Calculated properties

tetragonal Cu₂NI (space group #119)
functional: AM05
DOS within ~0.2 eV of EF: 0.669 states/eV per atom
⟨vF⟩: 3.501 10⁵ m/s

monoclinic Ni₃In₂Sb₂ (space group #8), (010) face, 8.1 Å slab
functional: DFT (PBE)
DOS within ~0.2 eV of EF: 0.561 states/eV per atom

Y2Pd2Pb (space group P4/mbm)
functional: DFT (r2SCAN)
remark: doubtful
DOS within ~0.2 eV of EF: 0.497 states/eV per atom

monoclinic In₄AlGaN₆ (space group #8)
functional: DFT (PBE)
directionally averaged hole effective mass (harmonic mean): 0.149 m0
G_Hill: 66.11 GPa
aggregate Young's modulus Y (VRH): 171.1 GPa
highest Γ-point phonon frequency of the simulation cell: 665.9 1/cm
excess enthalpy over a mechanical mixture of Cmc21 In₂GaN₃ and Cmc21 In₂AlN₃: 1.297 meV per atom

tetragonal K₂Zn₆O₇ (space group #136)
functional: DFT (PBEsol)
ΔHf: -1.5 eV atom⁻¹

monoclinic Pb₁₂S₁₀TeSe (space group #12)
functional: WC
remark: doubtful: it includes the strain energy of another functional's geometry
excess enthalpy over a mechanical mixture of P2/m Pb₆S₅Se and P2/m Pb₆S₅Te: 0.994 meV per atom

monoclinic Ba₄Ge₂Se₄Te₃S (space group #6)
functional: DFT (r2SCAN)
atomic volume: 34 Å^3/atom

orthorhombic GeSi₅ (space group #44), (100) face, H-terminated 5.8 Å slab
functional: DFT (PBE)
theoretical energy gap: 1.5 eV

Ge₂SSe, neutral selenium antisite on the germanium site (next to 2 S and 1 Se) in a sheet, simulation box of 32 atoms
functional: HSEsol
ionization potential: 4.6 eV

rhombohedral SnBiSbTe₄ (space group #160), 2D sheet, number of layers: 1
functional: r2SCAN+rVV10
remark: doubtful
ionization potential: 5.1 eV

C54 TiGe2 (space group Fddd), (100) surface, 5.0 Å film
functional: DFT (PBEsol)
WF: 4.0 eV

δ-tungsten mononitride (space group #187), (11-20) face, 8.6 Å slab
functional: WC
WF: 4.6 eV
observed: WN (phase not stated): work function 5 eV (capacitor top electrode material)

Zr2S3Se (space group P3m1)
functional: PBE+D2
remark: doubtful
DOS within ~0.4 eV of EF: 0.261 states/eV per atom

orthorhombic WMoSe₄ (space group #59), 2D sheet, number of layers: 1
functional: PBE+D3(BJ)
electron affinity (EA): 3.7 eV

hexagonal InAlO₃ (space group #194), (10-10) face, 8.5 Å slab
functional: DFT (PBEsol)
theoretical energy gap: 1.4 eV

monoclinic BiSbSe₂Te (space group #8)
functional: PBE+D3(BJ)
atomic volume: 29 Å^3/atom

tetragonal La₂MnFeSi₂ (space group #115), neutral manganese vacancy, 24-atom supercell, elemental reference states
functional: DFT (LDA)
remark: doubtful: it includes the strain energy of another functional's geometry
E_f: 0.7 eV

HfSnGeSiO8 (space group P-1)
functional: DFT (LDA)
ΔHf: -2.6 eV atom⁻¹

L12 Ni₃Fe, cobalt at the iron position, on 1 of 8 sublattice sites
functional: DFT (PBEsol)
DOS within ~0.4 eV of EF: 0.956 states/eV per atom
electron spin polarization in an energy window around EF: -62.17 %
total spin moment ms of the cell: 37.88 Bohr magnetons
highest spin moment of any atom: 2.932 Bohr magnetons

tetragonal Na₂SnBi₅ (space group #139)
functional: DFT (r2SCAN)
ΔHf: -0.1 eV atom⁻¹

orthorhombic GeSiO₄ (space group #20), nitrogen at the oxygen position (site 1 of 2), on 1 of 16 sublattice sites
functional: PBE0@PBE
remark: doubtful
theoretical largest eigenvalue gap in the neighborhood of the Fermi level: 3.764 eV

FeMn (space group Pm-3m), (110) surface, 5.9 Å film
functional: MS2
remark: doubtful: the cells may differ in a second way, such as a distortion that only some of them made, so their differences needn't come from the stated change
DOS within ~0.2 eV of EF: 1.012 states/eV per atom

cubic Li₄Zn₄As₃P (space group #215), neutral lithium antisite on the zinc site, simulation box of 24 atoms
functional: DFT (PBEsol)
remark: doubtful
total spin moment ms of the cell: 0.354 Bohr magnetons
highest spin moment of any atom: 0.026 Bohr magnetons

wurtzite ZnSe (space group P63mc), (11-20) surface, 6.1 Å film
functional: DFT (LDA)
surface energy σ: 0.5 J m-2
observed: ZnSe (F-43m): surface energy 0.6 J/m² ((110) face, fracture energy, fracture experiments)